Computed values

crystal	space group	theory	remark	mean density of states in a window of roughly ±0.2 eV centred on E<sub>F</sub> [states/eV per atom]
Zn<sub>2</sub>SiAs<sub>3</sub>	Cm, no. 8	GGA-PBEsol	doubtful: it relaxed to a cell whose proportions differ from the given one's by over 8%	0.179